Compound  Space group  System  Functional  Remark  Result
InP (indium(III) phosphide)  -  point defect H_i, +1 charge state, 1 × 10²⁰ defects per cm³, at 300 K within the relaxation time approximation, excluding scattering by free carriers  HSE06 (partly with r2SCAN force constants) + T-matrix and Boltzmann transport  the same calculation in r2SCAN missed its lab check on dopants that give free carriers; the defect's scattering is probably a little low; rough, as an atom is too loosely held to be harmonic  frequency up to which the spectral thermal conductivity integrates to 50% of κ_lat 1.4 THz; MFP below which phonons contribute 50% of the lattice thermal conductivity 200 nm
substitutional Ti on an Zn site with added H near the amorphous Al2O3/amorphous InGaZn4O7 interface  -  2.3 Å from interface 1 on the amorphous InGaZn4O7 side  HSE06  one site in one model; includes a wider rearrangement of the stack; not checked against measurements  H dissociation energy to interstitial H 6.9 Å into a-InGaZn4O7, EF at the VBM of a-InGaZn4O7 -0.70 eV; energy to release H to an interstitial site 6.9 Å into amorphous InGaZn4O7, Fermi level at mid-gap of amorphous InGaZn4O7 -0.70 eV; H dissociation energy to interstitial H 6.9 Å into a-InGaZn4O7, EF at the CBM of a-InGaZn4O7 -0.70 eV
gas-phase dissociative ionization e⁻ + AcOtBu → (CH3)3COCO⁺ (as loosely held pieces) + CH3 + 2 e⁻  -  parent molecule: tert-butyl acetate  PBE0-D3(BJ)//ωB97X-D3(BJ)  -  thermochemical threshold at 0 K 9.54 eV
a bilayer of MoSSe (S-Mo-Se from the bottom) on MoSe2 in AbA CaC stacking  -  sites lettered from the bottom, anions in capitals, strained to a common lattice  r2SCAN+rVV10  not checked against measurements  E_VBM(Γ) − E_vac (top side) -4.797 eV; layer 1 character of the valence-band maximum (bottom layer = 1) 60 %; layer 2 character of the valence-band maximum (bottom layer = 1) 40 %; CBM at K vs. vacuum (top surface) -3.991 eV; layer 1 contribution to the CBM (layers counted from the bottom) 0.00 %; layer 2 contribution to the CBM (layers counted from the bottom) 100 %
AlN (aluminum nitride)  -  point defect Fe_i, zero charge, 2 unpaired e⁻, directional avg.  HSE06 (partly with r2SCAN force constants) + T-matrix and Boltzmann transport  the same calculation in r2SCAN missed its lab check; leaves out scattering by the defect's spin or reorientation  defect concentration for a 10% reduction in lattice thermal conductivity at 300 K 4.1e+18 cm⁻³; defect concentration for a 50% reduction in lattice thermal conductivity at 300 K 6.4e+19 cm⁻³
initially clean rutile TiO2(110) with 5.2 O atoms per nm² each replaced by 2 F atoms  -  1.15 nm^2 surface supercell  r2SCAN+rVV10  sensitive to the slab's thickness  VBM of the upper half of the slab vs. vacuum -9.14 eV; conduction band minimum of the slab's upper half relative to vacuum -6.74 eV
In/V co-substituted rutile TiO2 (1 In and 1 V per 8 f.u., each replacing one Ti)  -  lowest-energy arrangement identified, zero stress, space group P1, ideal rutile cell setting with a ≤ b  PBEsol on r2SCAN+rVV10 geometries  not checked against measurements  average Born effective charge of Ti along the a axis 5.57 e; mean Born charge of titanium in the b direction 5.67 e; site-averaged BEC of Ti along c 7.04 e; average Born effective charge of V along the a axis 6.21 e; mean Born charge of vanadium in the b direction 4.89 e; site-averaged BEC of V along c 6.46 e
solid Ru(C16H36Si4)(CO)3 (C16H36Si4 has SMILES C[Si](C)(C)C1=C([Si](C)(C)C)C([Si](C)(C)C)=C1[Si](C)(C)C)  -  crystal of discrete molecules packed in P21/c, 4 f.u. in the primitive cell  rev-vdW-DF2  -  density 1.355 g/cc; lattice constant along the unique axis 16.027 Å
monoclinic zirconium dioxide  -  point defect Rh_Zr, spin magnetic moments of 1 and 0 μB in charge states -4 and -5, respectively, metastable in charge state -4  HISS  one charge is never the lowest (negative U); it has rearranged away from the named sites  generalised configuration coordinate offset ΔQ between the -4 and -5 charge states 7.51 amu^½ Å; largest shift in atomic position between the relaxed -4 and -5 charge states 0.71 Å
dissociative ionization of gas-phase TaH2Cl2 by electron impact to give TaH2Cl⁺ + Cl + 2e⁻  -  -  CCSD(T)//ωB97X-D3(BJ)  not checked against measurements  thermochemical threshold at 0 K 12.78 eV
dissociation of adsorbed HCOOH into adsorbed HCOO and H on Rh(111) with 1.9 preadsorbed Cp ligands per nm²  -  cell cross-section 1.57 nm^2  r2SCAN+rVV10//rev-vdW-DF2  the same calculation in rev-vdW-DF2 missed its lab check on clean surfaces' barriers; the slab's lower magnetic state isn't used; the clean surface's cell may differ in width  ΔΔE_TS (covered − clean, each vs. gas phase) -0.10 eV
monoclinic HfO2  P21/c  Re on Hf's site, net spin 2 μB at charge +1 and 3 μB at charge 0  HISS  a lower electronic state was found; such values missed their lab check  FWHM at 0 K of the luminescence from electron capture by a centre of charge +1 0.60 eV